amorphous Si3N4 substrate covered with NH2 at 4.3 per nm² and NH at 4.3 per nm², etch step (*N)2(*NH)Si(NH2) + HF(g) → (*N)2(*NH)SiF + NH3(g) (HF replacing NH2, with a neighbouring group of the surface as the proton's relay), initial d(Si-N) = 1.71, 1.71, 1.81, 1.85 Å at the reacting Si, 1.71 Å bond broken, cell area 1.16 nm² / r2SCAN+rVV10 (remark: one patch of a glass that a learned potential made; one site of one small amorphous model; the surface is metastable, as it has a lower form) / ΔE_ZPE of adsorption into the pre-reaction state: 0.08 eV
4H-SiC(0001), with one H on each top Si atom, etch step (*C)3SiH + I(g) → (*C)3Si• + HI(g) (I• taking H), 0.98 nm² cell / r2SCAN+rVV10 (remark: on the hexagonally stacked one of this polytype's two terraces; without the halogen atom's spin-orbit coupling) / ΔE_ZPE of adsorption into the pre-reaction state: -0.03 eV / change in zero-point energy from isolated reactants to isolated products: -0.09 eV
otherwise H-covered Si(001)-2×1, reaction SiHCl(g) → SiHCl* (addition to dangling bonds; the Si atom bridges the two sites) at the two atoms of one dimer (bare Si and bare Si), 2.36 nm² cell / r2SCAN+rVV10 (remark: one of the step's bonds has already formed) / ZPE(adsorbed state before reaction) − ZPE(separated reactants): 0.08 eV
hydroxylated bixbyite In2O3(111) with 3.4 bridging OH/nm², reaction O-Sn(NMe2)3* + H2O → O-Sn(NMe2)2(OH)* + HNMe2 (co-reactant's ligand exchange; following O-H* + Sn(NMe2)4 → O-Sn(NMe2)3* + HNMe2; the grafted Sn is bonded to one O of the surface), surface supercell of 1.78 nm² / r2SCAN+rVV10 / ZPE(adsorbed state before reaction) − ZPE(separated reactants): 0.09 eV / zero-point correction to ΔE_rxn, from the separated reactants to the separated products: 0.12 eV
α-cristobalite SiO2(101) with 4.9 Q3 silanols (single Si-OH) per nm², reaction O-Hf(C5H5)(NMe2)2* + MeOH → O-Hf(C5H5)(NMe2)(OMe)* + HNMe2 (co-reactant's ligand exchange; following O-H* + HfCp(NMe2)3 → O-Hf(C5H5)(NMe2)2* + HNMe2; the grafted Hf is bonded to one O of the surface), surface supercell of 1.63 nm² / r2SCAN+rVV10 / ZPE(adsorbed state before reaction) − ZPE(separated reactants): 0.08 eV / zero-point correction to ΔE_rxn, from the separated reactants to the separated products: 0.02 eV
hydroxylated monoclinic HfO2(-111) surface with terminal and bridging OH densities of 2.3 and 2.3 nm⁻², respectively, reaction O-H* + Ru(EtCp)(dmpd) → O-Ru(EtCp)* + Hdmpd (first ligand exchange; dmpd = 2,4-dimethylpentadienyl), surface supercell of 1.31 nm² / r2SCAN+rVV10 / ZPE(adsorbed state before reaction) − ZPE(separated reactants): 0.00 eV / zero-point correction to ΔE_rxn, from the separated reactants to the separated products: -0.02 eV
a-InGaZnO4 surface, OH coverage 6.9 nm⁻², reaction O-H* + Ta(NtBu)(NEt2)3 → O-Ta(NtBu)(NEt2)2* + HNEt2 (first ligand exchange), surface supercell of 1.16 nm² / r2SCAN+rVV10 (remark: one patch of a glass that a learned potential made) / ZPE(adsorbed state before reaction) − ZPE(separated reactants): 0.00 eV / zero-point correction to ΔE_rxn, from the separated reactants to the separated products: 0.04 eV
clean Cu(110), etch step CH3Cl(g) → CH3 (on 2 Cu) + Cl (on 2 Cu) (CH3Cl breaking its C-Cl bond), cell area 1.08 nm² / r2SCAN+rVV10 / ZPE correction to E_ads before reaction: 0.02 eV / ZPE correction to the reaction energy (separated reactants → product): -0.07 eV